Simulation summary

HSE06+D3(BJ) run on monoclinic Ga2InSc3N6 (Cm), biaxial ε∥ = +1.5%, (001) plane finished: calculated bandgap energy = 2.54 eV